At the binary-encounter-Bethe (BEB) theory on Hartree-Fock orbitals with an ωB97M-V threshold level, gaseous AlO2 (name: aluminium dioxide) (remark: not checked against measurements) shows a total electron-impact ionization cross section at 12 eV of 0.144 Å², a total electron-impact ionization cross section at 15 eV of 0.739 Å², a total electron-impact ionization cross section at 20 eV of 1.86 Å², a total electron-impact ionization cross section at 30 eV of 3.52 Å², a total electron-impact ionization cross section at 50 eV of 5.00 Å² and a total electron-impact ionization cross section at 70 eV of 5.45 Å². At the binary-encounter-Bethe (BEB) theory on Hartree-Fock orbitals with an ωB97M-V threshold level, gaseous FeF2(CO) (name: carbonyldifluoroiron) (remark: not checked against measurements; Hartree-Fock's electronic state may differ from DFT's) shows a total electron-impact ionization cross section at 12 eV of 0.0313 Å², a total electron-impact ionization cross section at 15 eV of 0.103 Å², a total electron-impact ionization cross section at 20 eV of 0.946 Å², a total electron-impact ionization cross section at 30 eV of 3.12 Å², a total electron-impact ionization cross section at 50 eV of 5.54 Å² and a total electron-impact ionization cross section at 70 eV of 6.60 Å². At the binary-encounter-Bethe (BEB) theory on Hartree-Fock orbitals with an ωB97M-V threshold level, gaseous AlCl2(NH2) (name: amidodichloroaluminium) (remark: not checked against measurements) shows a total electron-impact ionization cross section at 12 eV of 0.160 Å², a total electron-impact ionization cross section at 15 eV of 1.27 Å², a total electron-impact ionization cross section at 20 eV of 3.98 Å², a total electron-impact ionization cross section at 30 eV of 7.61 Å², a total electron-impact ionization cross section at 50 eV of 10.5 Å² and a total electron-impact ionization cross section at 70 eV of 11.1 Å². At the binary-encounter-Bethe (BEB) theory on Hartree-Fock orbitals with an ωB97M-V threshold level, gaseous [ZnCl2]2 (name: zinc dichloride dimer) (remark: not checked against measurements) shows a total electron-impact ionization cross section at 12 eV of 0.128 Å², a total electron-impact ionization cross section at 15 eV of 1.70 Å², a total electron-impact ionization cross section at 20 eV of 5.53 Å², a total electron-impact ionization cross section at 30 eV of 10.7 Å², a total electron-impact ionization cross section at 50 eV of 15.2 Å² and a total electron-impact ionization cross section at 70 eV of 16.3 Å². According to binary-encounter-Bethe (BEB) theory on Hartree-Fock orbitals with an ωB97M-V threshold, gaseous ScBr2(NH2) (name: amidodibromoscandium) (remark: not checked against measurements; Hartree-Fock's electronic state may differ from DFT's) has a total electron-impact ionization cross section at 12 eV of 0.566 Å², a total electron-impact ionization cross section at 15 eV of 2.97 Å², a total electron-impact ionization cross section at 20 eV of 6.53 Å², a total electron-impact ionization cross section at 30 eV of 10.6 Å², a total electron-impact ionization cross section at 50 eV of 13.5 Å² and a total electron-impact ionization cross section at 70 eV of 13.8 Å². According to binary-encounter-Bethe (BEB) theory on Hartree-Fock orbitals with an ωB97M-V threshold, gaseous NF2Br (name: bromodifluoroamine) (remark: not checked against measurements) has a total electron-impact ionization cross section at 12 eV of 0.0553 Å², a total electron-impact ionization cross section at 15 eV of 0.643 Å², a total electron-impact ionization cross section at 20 eV of 1.79 Å², a total electron-impact ionization cross section at 30 eV of 3.86 Å², a total electron-impact ionization cross section at 50 eV of 5.97 Å² and a total electron-impact ionization cross section at 70 eV of 6.69 Å². At the binary-encounter-Bethe (BEB) theory on Hartree-Fock orbitals with an ωB97M-V threshold level, gaseous SiH3(OAc) (name: (acetato)silane) (remark: not checked against measurements) shows a total electron-impact ionization cross section at 12 eV of 0.0978 Å², a total electron-impact ionization cross section at 15 eV of 0.712 Å², a total electron-impact ionization cross section at 20 eV of 2.72 Å², a total electron-impact ionization cross section at 30 eV of 6.29 Å², a total electron-impact ionization cross section at 50 eV of 9.50 Å² and a total electron-impact ionization cross section at 70 eV of 10.4 Å². At the binary-encounter-Bethe (BEB) theory on Hartree-Fock orbitals with an ωB97M-V threshold level, gaseous Nb(vinyl)F4 (name: tetrafluoro(vinyl)niobium) (remark: not checked against measurements; Hartree-Fock's electronic state may differ from DFT's) shows a total electron-impact ionization cross section at 12 eV of 0.110 Å², a total electron-impact ionization cross section at 15 eV of 0.604 Å², a total electron-impact ionization cross section at 20 eV of 1.89 Å², a total electron-impact ionization cross section at 30 eV of 5.41 Å², a total electron-impact ionization cross section at 50 eV of 9.06 Å² and a total electron-impact ionization cross section at 70 eV of 10.5 Å². According to binary-encounter-Bethe (BEB) theory on Hartree-Fock orbitals with an ωB97M-V threshold, gaseous IrO2F2 (name: difluorodioxoiridium) (remark: not checked against measurements; its ionization threshold is unsure; Hartree-Fock's electronic state may differ from DFT's) has a total electron-impact ionization cross section at 12 eV of 0.0259 Å², a total electron-impact ionization cross section at 15 eV of 0.199 Å², a total electron-impact ionization cross section at 20 eV of 1.03 Å², a total electron-impact ionization cross section at 30 eV of 3.55 Å², a total electron-impact ionization cross section at 50 eV of 6.34 Å² and a total electron-impact ionization cross section at 70 eV of 7.52 Å². According to binary-encounter-Bethe (BEB) theory on Hartree-Fock orbitals with an ωB97M-V threshold, gaseous S(O)H (name: hydridooxosulfur) (remark: not checked against measurements) has a total electron-impact ionization cross section at 12 eV of 0.123 Å², a total electron-impact ionization cross section at 15 eV of 0.584 Å², a total electron-impact ionization cross section at 20 eV of 1.50 Å², a total electron-impact ionization cross section at 30 eV of 3.01 Å², a total electron-impact ionization cross section at 50 eV of 4.37 Å² and a total electron-impact ionization cross section at 70 eV of 4.74 Å². At the binary-encounter-Bethe (BEB) theory on Hartree-Fock orbitals with an ωB97M-V threshold level, gaseous AlCl(OH)2 (name: chlorodihydroxoaluminium) (remark: not checked against measurements) shows a total electron-impact ionization cross section at 12 eV of 0.00316 Å², a total electron-impact ionization cross section at 15 eV of 0.627 Å², a total electron-impact ionization cross section at 20 eV of 2.53 Å², a total electron-impact ionization cross section at 30 eV of 5.39 Å², a total electron-impact ionization cross section at 50 eV of 7.93 Å² and a total electron-impact ionization cross section at 70 eV of 8.63 Å². At the binary-encounter-Bethe (BEB) theory on Hartree-Fock orbitals with an ωB97M-V threshold level, gaseous WO2F (name: fluorodioxotungsten) (remark: not checked against measurements; Hartree-Fock's electronic state may differ from DFT's) shows a total electron-impact ionization cross section at 12 eV of 0.0851 Å², a total electron-impact ionization cross section at 15 eV of 0.363 Å², a total electron-impact ionization cross section at 20 eV of 1.53 Å², a total electron-impact ionization cross section at 30 eV of 3.79 Å², a total electron-impact ionization cross section at 50 eV of 6.00 Å² and a total electron-impact ionization cross section at 70 eV of 6.85 Å². According to binary-encounter-Bethe (BEB) theory on Hartree-Fock orbitals with an ωB97M-V threshold, gaseous CuBr2 (name: copper dibromide) (remark: not checked against measurements; Hartree-Fock's electronic state may differ from DFT's) has a total electron-impact ionization cross section at 12 eV of 0.672 Å², a total electron-impact ionization cross section at 15 eV of 2.58 Å², a total electron-impact ionization cross section at 20 eV of 5.33 Å², a total electron-impact ionization cross section at 30 eV of 8.50 Å², a total electron-impact ionization cross section at 50 eV of 10.7 Å² and a total electron-impact ionization cross section at 70 eV of 10.9 Å². At the binary-encounter-Bethe (BEB) theory on Hartree-Fock orbitals with an ωB97M-V threshold level, gaseous AsCl2(OEt) (name: dichloro(ethoxy)arsine) (remark: not checked against measurements) shows a total electron-impact ionization cross section at 12 eV of 0.191 Å², a total electron-impact ionization cross section at 15 eV of 1.53 Å², a total electron-impact ionization cross section at 20 eV of 5.03 Å², a total electron-impact ionization cross section at 30 eV of 10.2 Å², a total electron-impact ionization cross section at 50 eV of 14.6 Å² and a total electron-impact ionization cross section at 70 eV of 15.6 Å². According to binary-encounter-Bethe (BEB) theory on Hartree-Fock orbitals with an ωB97M-V threshold, gaseous GeOBr (name: bromooxogermanium) (remark: not checked against measurements; its ionization threshold is unsure) has a total electron-impact ionization cross section at 12 eV of 0.288 Å², a total electron-impact ionization cross section at 15 eV of 1.46 Å², a total electron-impact ionization cross section at 20 eV of 3.41 Å², a total electron-impact ionization cross section at 30 eV of 5.92 Å², a total electron-impact ionization cross section at 50 eV of 7.76 Å² and a total electron-impact ionization cross section at 70 eV of 8.03 Å². At the binary-encounter-Bethe (BEB) theory on Hartree-Fock orbitals with an ωB97M-V threshold level, gaseous CrBr3 (name: chromium tribromide) (remark: not checked against measurements; its ionization threshold is unsure; Hartree-Fock's electronic state may differ from DFT's) shows a total electron-impact ionization cross section at 12 eV of 0.246 Å², a total electron-impact ionization cross section at 15 eV of 2.43 Å², a total electron-impact ionization cross section at 20 eV of 6.15 Å², a total electron-impact ionization cross section at 30 eV of 10.5 Å², a total electron-impact ionization cross section at 50 eV of 13.7 Å² and a total electron-impact ionization cross section at 70 eV of 14.0 Å².